{"formula": "rhombohedral Ti₄SnTe₈", "sg": "R-3m", "xc": "r2SCAN", "a-axis length [angstrom]": 7.695, "cell parameter along the c axis [angstrom]": 22.86}
{"formula": "K3HWOS4", "sg": "Pmn21", "case": "Se substituting for S (site 2 of 3), 1 in 16", "xc": "HSE06", "a-axis length [angstrom]": 9.724, "b [angstrom]": 6.507, "cell parameter along the c axis [angstrom]": 8.254, "average distance from the impurity site to its closest neighbour [angstrom]": 1.470, "volume change per atom [%]": 0.968}